{"formula": "zinc-blende GaAs", "sg": "F-43m", "case": "W on Ga's site, charge 0, spin 1/2, about D2d symmetry, nucleus: As with 1 W at 2.45 Å and 3 Ga at 2.47 Å, 2.45 Å from the atom with the most spin, mean of 4 alike", "xc": "r2SCAN on HSE06 geometries", "remark": "the ground state is unsure; the isotropic part lacks core polarization; in a test radical the isotropic part was over 25% off the all-electron value", "isotropic hyperfine coupling to arsenic-75 [MHz]": -34.5, "⁷⁵As dipolar hyperfine coupling A_dip (A∥ = A_iso + 2A_dip) [MHz]": -3.03}